First-principles data

Zr₂CuRh (space group Cmmm), 2:2 superlattice by DFT (PBEsol) => crystal density 8.514 g/cm^3, average nearest-neighbor distance 2.776 Å, unit-cell parameter a 6.588 Å, length of lattice vector b 6.631 Å, lattice constant c 12.46 Å, average distance from Rh to its 13 nearest neighbors 2.969 Å
PbSi5 (space group P21/m) by r2SCAN meta-GGA => crystal density 4.223 g/cm^3, average nearest-neighbor distance 2.395 Å, unit-cell parameter a 6.970 Å, length of lattice vector b 3.997 Å, lattice constant c 9.813 Å, lattice angle β of the conventional cell 90.40 degrees
LaCoInGaBi (space group Pmm2), 2:2 superlattice by r2SCAN meta-GGA => crystal density 8.121 g/cm^3, average nearest-neighbor distance 2.630 Å, unit-cell parameter a 4.869 Å, length of lattice vector b 5.122 Å, lattice constant c 9.696 Å, average distance from In to its 2 nearest neighbors 2.489 Å
TaCo₄Cu (space group F4̄3m) by r2SCAN meta-GGA => crystal density 11.02 g/cm^3, average nearest-neighbor distance 2.471 Å, unit-cell parameter a 6.614 Å, average distance from Ta to its 16 nearest neighbors 2.772 Å
NbMoS₄ (space group R3̄m), 2:2 superlattice by r²SCAN+D3(BJ) => crystal density 4.664 g/cm^3, average nearest-neighbor distance 2.443 Å, unit-cell parameter a 3.289 Å, lattice constant c 72.33 Å, average distance from Nb to its 6 nearest neighbors 2.457 Å, average distance from Mo to its 6 nearest neighbors 2.428 Å
KGaS₂ (potassium thiogallate) (space group C2) by r2SCAN meta-GGA => crystal density 2.342 g/cm^3, average nearest-neighbor distance 2.497 Å, unit-cell parameter a 12.05 Å, length of lattice vector b 6.994 Å, lattice constant c 5.986 Å, lattice angle β of the conventional cell 103.6 degrees
Sc₄Hf₂TlIn (space group P4/mmm), 2:2 superlattice by r2SCAN meta-GGA => crystal density 7.755 g/cm^3, average nearest-neighbor distance 3.128 Å, unit-cell parameter a 3.308 Å, lattice constant c 33.51 Å, average distance from In to its 12 nearest neighbors 3.175 Å, average distance from Tl to its 12 nearest neighbors 3.186 Å
Y2NiRh (space group Pmmn), 2 + 2 superlattice by r2SCAN meta-GGA => crystal density 6.507 g/cm^3, average nearest-neighbor distance 2.716 Å, unit-cell parameter a 4.245 Å, length of lattice vector b 5.522 Å, lattice constant c 14.78 Å, average distance from Ni to its 8 nearest neighbors 2.806 Å
DyCuOTe (space group P4/nmm) by DFT (PBEsol) => crystal density 8.382 g/cm^3, average nearest-neighbor distance 2.431 Å, unit-cell parameter a 3.960 Å, lattice constant c 9.339 Å, average distance from Te to its 4 nearest neighbors 2.616 Å
Ag₂In₂SeSTe₂ (space group R3m), 2:2 superlattice by r2SCAN meta-GGA => crystal density 5.548 g/cm^3, average nearest-neighbor distance 2.676 Å, unit-cell parameter a 4.429 Å, lattice constant c 85.79 Å, average distance from Se to its 4 nearest neighbors 2.745 Å, average distance from S to its 4 nearest neighbors 2.661 Å
Ca₂PdIrIn (space group Pmmn), 2:2 superlattice by r2SCAN meta-GGA => crystal density 7.254 g/cm^3, average nearest-neighbor distance 2.807 Å, unit-cell parameter a 4.353 Å, length of lattice vector b 5.877 Å, lattice constant c 17.67 Å, average distance from Ir to its 3 nearest neighbors 2.669 Å
LiBaCaCuO4 (space group Pmmm), 1 + 1 superlattice by HSE06 hybrid DFT => crystal density 4.868 g/cm^3, average nearest-neighbor distance 2.076 Å, unit-cell parameter a 3.430 Å, length of lattice vector b 5.478 Å, lattice constant c 5.661 Å, average distance from Ca to its 8 nearest neighbors 2.541 Å
LaAlTeSe (space group Pm), 1 + 1 superlattice by r2SCAN meta-GGA => crystal density 5.551 g/cm^3, average nearest-neighbor distance 2.752 Å, unit-cell parameter a 4.464 Å, length of lattice vector b 4.316 Å, lattice constant c 6.161 Å, lattice angle β of the conventional cell 110.2 degrees
Fe₃CoPdPt (space group P2/m), 2:2 superlattice by DFT (PBEsol) => crystal density 11.66 g/cm^3, average nearest-neighbor distance 2.462 Å, unit-cell parameter a 4.377 Å, length of lattice vector b 10.82 Å, lattice constant c 6.398 Å, lattice angle β of the conventional cell 97.03 degrees
MoCo₂Al₃ (space group P4/mmm) by r2SCAN meta-GGA => crystal density 6.521 g/cm^3, average nearest-neighbor distance 2.485 Å, unit-cell parameter a 2.801 Å, lattice constant c 9.566 Å, average distance from Co to its 8 nearest neighbors 2.436 Å
Al₂AsP (space group P6̄m2), 1:1 superlattice by r2SCAN meta-GGA => crystal density 3.903 g/cm^3, average nearest-neighbor distance 2.560 Å, unit-cell parameter a 3.660 Å, lattice constant c 5.862 Å, average distance from P to its 6 nearest neighbors 2.548 Å, average distance from As to its 6 nearest neighbors 2.595 Å
Hg2Ge2SeS (space group Pmm2), 1 + 1 superlattice by DFT (PBEsol) (remark: doubtful) => crystal density 7.741 g/cm^3, lattice constant c 7.225 Å
2H-copper gallium oxide (space group P6₃/mmc) by HSE06 hybrid DFT => crystal density 6.247 g/cm^3, average nearest-neighbor distance 1.888 Å, unit-cell parameter a 2.980 Å, lattice constant c 11.42 Å, average distance from Ga to its 6 nearest neighbors 1.991 Å; vs observed: CuGaO2 (R-3m): density = 6.034 g/cm³ (X-ray)
Hf₂I₅Br (space group Amm2) by rev-vdW-DF2 => crystal density 6.228 g/cm^3, average nearest-neighbor distance 2.811 Å, unit-cell parameter a 6.342 Å, length of lattice vector b 12.62 Å, lattice constant c 7.136 Å, average distance from Hf to its 7 nearest neighbors 2.895 Å
Ti2Cd (space group I4/mmm) by r2SCAN meta-GGA => crystal density 6.341 g/cm^3, average nearest-neighbor distance 2.821 Å, unit-cell parameter a 2.843 Å, lattice constant c 13.49 Å, average distance from Cd to its 12 nearest neighbors 3.030 Å; vs observed: a = 2.865 Å (C11b)
SrMgBi (space group I4/mmm) by r2SCAN meta-GGA => crystal density 5.674 g/cm^3, average nearest-neighbor distance 3.256 Å, unit-cell parameter a 4.690 Å, lattice constant c 17.07 Å, average distance from Bi to its 9 nearest neighbors 3.315 Å
Zn₂Sn₂Ge₂P₂BiAs (space group P1), 1:1 superlattice by r2SCAN meta-GGA => crystal density 6.097 g/cm^3, average nearest-neighbor distance 2.485 Å, unit-cell parameter a 4.072 Å, length of lattice vector b 6.378 Å, lattice constant c 9.376 Å, average distance from As to its 4 nearest neighbors 2.609 Å
V₂FeRu (space group Pmma), 4:4 superlattice by DFT (PBEsol) => crystal density 8.707 g/cm^3, average nearest-neighbor distance 2.460 Å, unit-cell parameter a 4.129 Å, length of lattice vector b 2.911 Å, lattice constant c 16.42 Å, average distance from Ru to its 8 nearest neighbors 2.566 Å
InGaBiAs (space group P4̄m2), 2:2 superlattice by r2SCAN meta-GGA => crystal density 6.450 g/cm^3, average nearest-neighbor distance 2.638 Å, unit-cell parameter a 4.381 Å, lattice constant c 12.57 Å, average distance from In to its 4 nearest neighbors 2.762 Å, average distance from Ga to its 4 nearest neighbors 2.637 Å